Calculated properties

Calculations on Ti$_{2}$V$_{2}$W$_{3}$Zn (space group P4mm, #99) with r2SCAN yield a DOS at E$_{F}$ of 0.88 per eV per atom.